BeHgZnTe3 (Imm2, no. 44) / HSE06 (remark: without LO-TO splitting) / top zone-centre optical mode 448 cm⁻¹
PdS2Cl6 (P-1, no. 2), at p = 3 GPa / PBEsol+DMFT / max. long-lived d moment (PM state) 0.000 Bohr magnetons / largest equal-time local magnetic moment of any d shell 0.814 Bohr magnetons
ordered Mg0.75Hg0.25O (R-3m, no. 166) / r2SCAN / volumetric mass density 6.672 g cm⁻³ / average distance from each atom to its closest neighbor 2.147 Å / lattice constant a 3.056 Å / c-axis lattice parameter 31.16 Å / mean distance d_avg of the 6 nearest atoms from the Hg site 2.431 Å
CaB2HfO6 (R-3c, no. 167) / LDA / volume 10.9 Å³/atom